Computed values

[CCSD(T)//ωB97X-D3(BJ)] the gas-phase dissociative ionization e⁻ + ReO2 → ReO + O⁺ + 2 e⁻ (remark: not checked against measurements; a ground state's spin is unsure; lacks the spin-orbit correction): thermodynamic threshold (T = 0 K) = 20.31 eV
[r2SCAN-D4//ωB97X-D3(BJ)] gas-phase dissociative ionization e⁻ + GaMe2(SMe) → GaMe(SMe) + CH3⁺ + 2 e⁻ (remark: not checked against measurements): thermodynamic threshold (T = 0 K) = 13.07 eV
[CCSD(T)//ωB97X-D3(BJ)] gas-phase ion-pair formation e⁻ + SiEt(OMe) → Si(OMe)⁺ + C2H5⁻ + e⁻ (remark: not checked against measurements): thermodynamic threshold (T = 0 K) = 9.39 eV
[B2GP-PLYP-D3(BJ)//ωB97X-D3(BJ)] gas-phase electron-impact dissociative ionization Mo(NH2)4 + e⁻ → NH2⁺ + Mo(NH2)3 + 2e⁻ (remark: not checked against measurements): thermodynamic threshold (T = 0 K) = 14.12 eV
[B2GP-PLYP-D3(BJ)//ωB97X-D3(BJ)] H-loss channel forming AlH(PH3)⁻ in DEA to gaseous AlH2(PH3) (remark: not checked against measurements): thermodynamic threshold (T = 0 K) = 2.15 eV
[B2GP-PLYP-D3(BJ)//ωB97X-D3(BJ)] the gas-phase dissociative ionization e⁻ + AsH2(SiMe3) → AsH(SiMe3) + H⁺ + 2 e⁻ (remark: not checked against measurements): thermodynamic threshold (T = 0 K) = 16.61 eV
[r2SCAN-D4//ωB97X-D3(BJ)] gas-phase DEA pathway from Ge(NH2)4 to the fragment anion NH2⁻ and its neutral counterpart Ge(NH2)3 (remark: not checked against measurements): thermodynamic threshold (T = 0 K) = 2.92 eV
[PBE0-D3(BJ)//ωB97X-D3(BJ)] gas-phase ion-pair formation e⁻ + nHexNH2 → CH3CH2CH2CH2CH2CH2NH⁺ (rearranged) + H⁻ + e⁻, parent molecule: hexylamine (remark: not checked against measurements): thermodynamic threshold (T = 0 K) = 8.63 eV
[ωB97M-V//ωB97X-D3(BJ)] gas-phase dissociative ionization e⁻ + AlCpH2 → AlH2⁺ + Cp + 2 e⁻ (remark: not checked against measurements): thermodynamic threshold (T = 0 K) = 10.47 eV
[CCSD(T)//ωB97X-D3(BJ)] ionizing collision of an electron with a free HfF4 molecule producing HfF3 + F⁺ + 2e (remark: not checked against measurements): thermodynamic threshold (T = 0 K) = 24.28 eV
[CCSD(T)//ωB97X-D3(BJ)] gas-phase dissociative electron attachment e⁻ + PEt3 → PEt2 + C2H5⁻ (remark: not checked against measurements): thermodynamic threshold (T = 0 K) = 3.25 eV
[PBE0-D3(BJ)//ωB97X-D3(BJ)] gas-phase ion-pair formation e⁻ + MoOCl(NMe2) → MoO(NMe2)⁺ + Cl⁻ + e⁻ (remark: not checked against measurements; a ground state's spin is unsure): thermodynamic threshold (T = 0 K) = 8.09 eV
[PBE0-D3(BJ)//ωB97X-D3(BJ)] gas-phase ion-pair formation e⁻ + GeMeEt → GeMe⁺ + C2H5⁻ + e⁻ (remark: not checked against measurements): thermodynamic threshold (T = 0 K) = 9.88 eV
[PBE0-D3(BJ)//ωB97X-D3(BJ)] gas-phase dissociative ionization e⁻ + CoCl2(tmeda) → CoCl(tmeda)⁺ + Cl + 2 e⁻, tmeda: tetramethylethylenediamine (remark: not checked against measurements): thermodynamic threshold (T = 0 K) = 9.71 eV
[B2GP-PLYP-D3(BJ)//ωB97X-D3(BJ)] gas-phase dissociative ionization e⁻ + Ru(acac)2(CO)2 → Ru(acac)2(CO)⁺ + CO + 2 e⁻, acac: acetylacetonato (remark: not checked against measurements): thermodynamic threshold (T = 0 K) = 8.78 eV
[B2GP-PLYP-D3(BJ)//ωB97X-D3(BJ)] the gas-phase dissociative electron attachment e⁻ + TiI4 → TiI3 + I⁻ (remark: not checked against measurements): thermodynamic threshold (T = 0 K) = 0.16 eV
[r2SCAN-D4//ωB97X-D3(BJ)] dipolar dissociation (DD) channel e⁻ + SiHCl → Cl⁻ + [SiH]⁺ + e⁻ (gas phase) (remark: not checked against measurements): thermodynamic threshold (T = 0 K) = 9.04 eV
[B2GP-PLYP-D3(BJ)//ωB97X-D3(BJ)] dissociative electron capture by gaseous SiHFCl to give SiHCl + F⁻ (remark: not checked against measurements): thermodynamic threshold (T = 0 K) = 1.80 eV
[PBE0-D3(BJ)//ωB97X-D3(BJ)] dipolar dissociation (DD) channel e⁻ + SbO2F → F⁻ + [SbO2]⁺ + e⁻ (gas phase) (remark: not checked against measurements; a ground state's spin is unsure): thermodynamic threshold (T = 0 K) = 10.27 eV
[ωB97M-V//ωB97X-D3(BJ)] ionizing collision of an electron with a free Ge(O)H2 molecule producing GeH2 + O⁺ + 2e (remark: not checked against measurements): thermodynamic threshold (T = 0 K) = 18.18 eV
[r2SCAN-D4//ωB97X-D3(BJ)] gas-phase ion-pair formation e⁻ + MnMe2 → MnMe⁺ + CH3⁻ + e⁻ (remark: not checked against measurements): thermodynamic threshold (T = 0 K) = 9.26 eV
[CCSD(T)//ωB97X-D3(BJ)] the gas-phase dissociative electron attachment e⁻ + TiMeF → TiMe + F⁻ (remark: not checked against measurements): thermodynamic threshold (T = 0 K) = 3.21 eV
[CCSD(T)//ωB97X-D3(BJ)] the gas-phase dissociative electron attachment e⁻ + (CF3)2CHOH → (CF3)2COH⁻ + H, parent molecule: hexafluoroisopropanol (remark: not checked against measurements): thermodynamic threshold (T = 0 K) = 2.03 eV
[B2GP-PLYP-D3(BJ)//ωB97X-D3(BJ)] gas-phase ion-pair formation e⁻ + SnCl3(OMe) → SnCl2(OMe)⁺ + Cl⁻ + e⁻ (remark: not checked against measurements): thermodynamic threshold (T = 0 K) = 8.32 eV
[B2GP-PLYP-D3(BJ)//ωB97X-D3(BJ)] electron-attachment-induced dissociation of gaseous AuBr into Au⁻ and a neutral bromine atom (remark: not checked against measurements; includes a large, rough spin-orbit shift): thermodynamic threshold (T = 0 K) = 0.41 eV
[ωB97M-V//ωB97X-D3(BJ)] TeCl⁺ + SH + 2e⁻ channel in electron ionization of gas-phase TeCl(SH) (remark: not checked against measurements): thermodynamic threshold (T = 0 K) = 11.07 eV
[B2GP-PLYP-D3(BJ)//ωB97X-D3(BJ)] gas-phase dissociative ionization e⁻ + iPrCpH → iPrCp⁺ (rearranged) + H + 2 e⁻, parent molecule: 1-isopropylcyclopentadiene (remark: this method's mean absolute error is over its lab check's limit): thermodynamic threshold (T = 0 K) = 10.37 eV
[B2GP-PLYP-D3(BJ)//ωB97X-D3(BJ)] dissociative electron capture by gaseous CFClI to give CFI + Cl⁻ (remark: not checked against measurements): thermodynamic threshold (T = 0 K) = -0.76 eV
[PBE0-D3(BJ)//ωB97X-D3(BJ)] the gas-phase ion-pair formation e⁻ + AlCl3(AsH3) → AlCl2(AsH3)⁺ + Cl⁻ + e⁻ (remark: not checked against measurements): thermodynamic threshold (T = 0 K) = 7.92 eV
[B2GP-PLYP-D3(BJ)//ωB97X-D3(BJ)] dissociative electron capture by gaseous CoClBr2 to give CoClBr + Br⁻ (remark: not checked against measurements): thermodynamic threshold (T = 0 K) = -2.01 eV
[CCSD(T)//ωB97X-D3(BJ)] ionizing collision of an electron with a free SiFClBr molecule producing SiClBr + F⁺ + 2e (remark: not checked against measurements): thermodynamic threshold (T = 0 K) = 21.96 eV
[CCSD(T)//ωB97X-D3(BJ)] gas-phase electron-impact dissociative ionization Ru(CO)3(N2) + e⁻ → CO⁺ + Ru(CO)2(N2) + 2e⁻ (remark: not checked against measurements; some of this molecule's thresholds have a large triples correction): thermodynamic threshold (T = 0 K) = 15.62 eV